Computed values

[r2SCAN] triclinic Pb12O17 (No. 1): Wulff area fraction of the main facet family = 34 %